Computed values

| Formula | Space group | Case | Functional | Remark | Result |
|---|---|---|---|---|---|
| C3NH5Br | P-1 | 2D sheet, 2-layer stack | rVV10 | doubtful | electron effective mass m* 2.87 m0 |
| Zr4CuAs(101) surface | P4/mcc | 8.3 Å thick film | DFT (LDA) | - | work function φ 3.4 eV |
| NaCaP | F-43m | - | DFT-r2SCAN | doubtful | hole effective mass mh* harmonically averaged over directions 3.264 m0 |
| CoNi4Cu3 | P3m1 | - | DFT-r2SCAN | - | net magnetic moment μ 0.5 μ_B/atom |
| CaRhBi(010) surface | Pnma | 7.0 Å thick film | r²SCAN+SOC | - | density of states N(E) averaged over approximately EF ± 0.2 eV 0.701 states/eV per atom |
| GaSeF | Pnnm | 2D sheet, layer count 1 | MS-B86bl | doubtful: it includes the strain energy of another functional's geometry | E_form -1.3 eV/atom |
| L12 PtNi3 | Pm-3m | (311) surface, 6.5 Å film | DFT-PBEsol | - | surface energy γ 2.5 J/m2 |
| TiSnS2Se2 | Cm | - | r²SCAN-L | - | density of states N(E) averaged over approximately EF ± 0.4 eV 0.217 states/eV per atom |
| Ta4Mo3 | R3m | (11-20) surface, 11.3 Å film | rev-vdW-DF2 | doubtful: it includes the strain energy of another functional's geometry | surface energy γ 2.9 J/m2 |
| Pt2Al3 | P-3m1 | - | PBEsol+SOC | - | density of states N(E) averaged over approximately EF ± 0.4 eV 0.185 states/eV per atom |
| In3N2P | P3m1 | neutral V(In) (site 6 of 6), 36-atom host supercell, chemical potentials taken from the elemental phases | r²SCAN+SOC | doubtful: it includes the strain energy of another functional's geometry | formation energy E_f 5.0 eV |
| SrSnO3 (strontium stannate) | Imma | Ca(Sr), on 1 of 6 sublattice sites | PET-OMat-S (machine-learned potential) | - | substitution energy E_sub 0.0 eV |
| Na2ZnSnS4 | I-42m | - | MACE-MPA-0+D3(BJ) (machine-learned potential) | - | E_form -0.9 eV/atom |
| Hf6MnZn5(001) surface | Immm | 20.5 Å thick film | DFT-r2SCAN | - | surface energy γ 1.9 J/m2 |
| Pd2ZnIn | Fm-3m | - | MACE-MPA-0 (machine-learned potential) | - | cell volume per atom 16 Å3/atom |
| MnRuCoSn | F-43m | - | DFT-r2SCAN | - | cell volume per atom 14 Å3/atom |